| formula | symmetry | theory | bulk modulus [GPa] |
|---|---|---|---|
| Hg2SeTe | P-4m2 | PET-OMAD-S (machine-learned potential) | 45 |